Computed values

crystal & functional & remark & ΔE_seg (reference: same defect in bulk TiN, negative = segregation favored) [eV] \\
\hline
diffusion of the pair of substitutional C and a vacancy on N sites along the Σ5 (210)[001] symmetric tilt grain boundary in rock-salt TiN & r2SCAN & not checked against measurements & -0.05 \\